Compound & Space group & Theory & Average distance from the Ta site to the atoms in its nearest-neighbour shell [Å] \\
\hline
monoclinic Al3Ta3N8 & Pm & DFT (PBEsol) & 1.968 \\
monoclinic TaSi4CGe4 & Cm & DFT (PBEsol) & 2.042 \\